Crystal & Space group & Method & Mass density [g/cm3] & Formation energy ΔE$_{cp}$ relative to the most competing phases [meV per atom] & Cohesive energy of the solid [eV/atom] \\
\hline
Bi2SnS5 & P21/m & r2SCAN+rVV10 & 5.73 & 39 & 3.43 \\